Calculated properties

Within r²SCAN+SOC, Pd substituting for Rh (next to 6 Sc and 2 Zr) in Sc5ZrRh6 in C2/m (1 in 18) is found to have a density of states within about 0.4 eV of the Fermi energy of 0.517 states/eV per atom. Gallium replacing cadmium (Ga_Cd) in chalcopyrite cadmium silicon diarsenide in No. 122 (with 25% gallium) was studied in HSE06, where its calculated width of the largest electronic gap close to E_F equals 0.506 eV and its calculated occupied-unoccupied gap equals 0.000 eV. Measurements on undoped CdSiAs2 (chalcopyrite, I-42d) find a band gap of 1.6 eV (298 K).